Computed values

According to WC, hexagonal close-packed zinc has a D(E) averaged from about 0.4 eV below to about 0.4 eV above EF of 0.192 states/eV per atom.